Simulation summary

With HSE06 with spin-orbit coupling, we obtain for BiS2Sc in C2/c a spin–orbit lowering of the HSE06 gap Eg of 0.00 eV.
With HSE06 with spin-orbit coupling, we obtain for Ba3Bi4O12 in Im-3m a spin–orbit lowering of the HSE06 gap Eg of 0.00 eV.
Calculations on Cu3SbSe4 in I-42m with HSE06 with spin-orbit coupling yield a spin–orbit lowering of the HSE06 gap Eg of 0.00 eV.
With HSE06 with spin-orbit coupling, we obtain for B3Be12C9GeN3Si8 in P6_3cm a spin–orbit lowering of the HSE06 gap Eg of 0.01 eV.